First-principles data

| compound | space group | theory | electronic DOS in a window of about ±0.4 eV centered on the Fermi energy [states/eV per atom] |
|---|---|---|---|
| Pd$_{4}$Ni$_{2}$Sn$_{2}$Ge | Pm, #6 | r2SCAN | 0.345 |